HSE06 on r2SCAN geometries gives a Ga atom (bonded to 4 O; 3.33 Å from the defect) at an O vacancy holding one H (charge +1; as H on metal; the missing O was bonded to 1 In, 1 Ga and 1 Zn; nearest metals Zn at 1.8 Å, In at 2.0 Å, Ga at 2.8 Å, Zn at 3.0 Å and Zn at 3.3 Å) in amorphous InGaZnO4 of low density (5.24 g/cm³) (remark: such values missed their lab check; a learned potential made the glass; the structure isn't a minimum in HSE06) a ⁷¹Ga quadrupole coupling constant (C_Q) of 14.1 MHz. HSE06-D3(BJ)//r2SCAN+rVV10 gives the reaction Ru(chd)(CO)3 → Ru(chd)(CO)2* + CO (Ru(chd)(CO)3 = tricarbonyl(1,3-cyclohexadiene)ruthenium) at a full inhibitor layer of trimethoxy(propyl)silane (bound by Si(nPr)(OMe)3 + H* → SiC5H13O2* + CH4O; 2.8 per nm²), less one molecule per cell, on a-SiO₂ with a surface OH coverage of 4.1 per nm² (lateral cell area: 1.45 nm²) (remark: not checked against measurements; an unconfirmed saddle; one patch of a glass that a learned potential made; the slab has a lower form) an apparent barrier (transition state vs. separated reactants) of 0.96 eV, an activation energy from the adsorbed state of 1.72 eV and a ΔE_TS = E_TS(with inhibitor) − E_TS(without inhibitor), best site on each surface of 0.17 eV.